ωB97X-D3(BJ) gives gaseous SnH3Et⁻ (doublet, anion of: ethyltrihydridotin) (remark: the ion is at best metastable) a highest Hirshfeld spin population on one terminal hydrogen atom bound to the central tin of 0.21 and a Hirshfeld spin pop. on Et of 0.03.
transition-state theory on rev-vdW-DF2//r2SCAN+rVV10 gives HfCl4 adsorbed on a full inhibitor layer of bis(dimethylamino)dimethylsilane (bound by SiMe2(NMe2)2 → SiC6H17N2* + ½ H2; 1.2 per nm²) on clean platinum (111) surface (A = 1.67 nm², P = 10 Pa) (remark: not checked against measurements; with estimated vibrations) a common logarithm of the fraction of sites occupied by the intact molecule at equilibrium at 250 °C, disregarding reactions of 0.0.
transition-state theory on ωB97M-V//r2SCAN+rVV10 predicts that the reaction O-H* + hexyne → O-(hexyne·H)* (hexyne = 3-hexyne) on hydroxylated (-111) surface of monoclinic ZrO2, with 4.5 bridging OH groups per nm² (A = 1.33 nm², P = 10 Pa) (remark: r2SCAN+rVV10 missed its lab check on sticking probabilities; a lower path may exist) has an activation energy for reaction out of the adsorbed state from the Arrhenius equation at 250 °C of 1.26 eV, a log10 of the forward rate constant from the adsorbed state (s⁻¹) at 250 °C of -0.2, a log k_b (base 10, backward reaction, s⁻¹) at 250 °C of 0.0 and a log₁₀ of the forward reaction rate per surface site (s⁻¹) at 250 °C, back reaction ignored of -5.5.
ωB97X-D3(BJ) predicts that gaseous SiHFClI⁺ (doublet, cation of: chlorofluoroiodosilane) has an unpaired spin population on hydrogen from Hirshfeld analysis of 0.00, an unpaired spin population on fluorine from Hirshfeld analysis of 0.00, an unpaired spin population on chlorine from Hirshfeld analysis of 0.06 and an unpaired spin population on iodine from Hirshfeld analysis of 0.93.